First-principles data

LAK with a full core hole on r2SCAN geometries predicts that an O atom (neighbours Ga at 1.88 Å (which has 3 O), In at 2.12 Å (6 O), In at 2.17 Å (6 O); 3.1 Å from the defect) at an O vacancy (charge 0; the missing O was bonded to 1 In and 2 Ga; nearest metals Ga at 1.5 Å, Ga at 1.6 Å, In at 2.3 Å, In at 3.5 Å and Ga at 3.6 Å) in amorphous ternary oxide containing indium and gallium in a mole ratio of 1 to 1 (broadened by 1 eV, energy scale aligned to the experimental peak of ZnO) (remark: such values missed their lab check; a learned potential made the glass; includes a lasting rearrangement of the glass) has a X-ray absorption onset E_onset at the O K edge (0.25 Mb criterion) of 531.64 eV, a center of mass of the O K-edge XAS spectrum between 528 and 548 eV of 538.08 eV, a location of the 1st of 2 maxima in the O K-edge absorption cross-section of 533.5 eV and an energy of the 2nd of 2 peaks in the O K-edge XANES of 539.5 eV.
r2SCAN with half a core hole gives an O atom (neighbours Ga at 1.89 Å (which has 4 O), Zn at 1.97 Å (5 O), Zn at 2.06 Å (4 O), In at 2.63 Å (6 O); 2.02 Å from the defect) at an O vacancy (charge +2; the missing O was bonded to 2 In and 2 Zn; nearest metals Zn at 2.0 Å, In at 2.4 Å, In at 2.4 Å, Zn at 3.0 Å and Ga at 3.4 Å) in non-crystalline In–Ga–Zn oxide with [In]:[Ga]:[Zn] = 1:1:2 (broadened by 1 eV, energy scale aligned to the experimental peak of ZnO) (remark: such values missed their lab check; a learned potential made the glass; includes a lasting rearrangement of the glass) a X-ray absorption onset E_onset at the O K edge (0.25 Mb criterion) of 531.52 eV, a center of mass of the O K-edge XAS spectrum between 528 and 548 eV of 538.48 eV and a photon energy at the only peak of the oxygen K-edge X-ray absorption spectrum of 535.5 eV.
r2SCAN with a full core hole predicts that an O atom (neighbours Zn at 1.90 Å (which has 4 O), Zn at 2.04 Å (5 O), In at 2.09 Å (5 O), Zn at 2.22 Å (5 O)) in amorphous ternary oxide containing indium and zinc in a mole ratio of 1 to 3 (quenched sample no. 2, free of defects, convolved with a 1 eV broadening function, energies calibrated on the observed peak of ZnO) (remark: such values missed their lab check; a learned potential made the glass) has a X-ray absorption onset E_onset at the O K edge (0.25 Mb criterion) of 531.66 eV, a center of mass of the O K-edge XAS spectrum between 528 and 548 eV of 538.52 eV, a location of the 1st of 2 maxima in the O K-edge absorption cross-section of 533.4 eV and an energy of the 2nd of 2 peaks in the O K-edge XANES of 538.9 eV.
LAK with a full core hole on r2SCAN geometries predicts that an O atom (neighbours Ga at 1.81 Å (which has 4 O), In at 2.10 Å (5 O), In at 2.19 Å (6 O); 2.87 Å from the defect) at an O vacancy (charge +2; the missing O was bonded to 1 In, 1 Ga and 1 Zn; nearest metals Zn at 2.1 Å, Ga at 2.7 Å, In at 2.9 Å, Zn at 3.4 Å and Ga at 3.5 Å) in amorphous In-Ga-Zn oxide (In:Ga:Zn = 1:2:1) (1 eV broadening, energy scale calibrated to ZnO's measured peak) (remark: such values missed their lab check; a learned potential made the glass; includes a lasting rearrangement of the glass) has a X-ray absorption onset E_onset at the O K edge (0.25 Mb criterion) of 531.68 eV, a center of mass of the O K-edge XAS spectrum between 528 and 548 eV of 538.34 eV, a location of the 1st of 3 maxima in the O K-edge absorption cross-section of 534.4 eV, an energy of the 2nd of 3 peaks in the O K-edge XANES of 539.4 eV and an energy of the 3rd of 3 peaks in the O K-edge XAS spectrum of 545.4 eV.